Computed values

We ran hybrid DFT (HSE06) on Ca on Hf's site next to N on O's site in monoclinic HfO2 (P21/c) and found that its metastable ε(-/0) − E<sub>v</sub> is 2.52 eV, its metastable E<sub>c</sub> − ε(-/0) is 3.17 eV, its metastable ε(2-/-) − E<sub>v</sub> is 2.36 eV and its metastable E<sub>c</sub> − ε(2-/-) is 3.32 eV.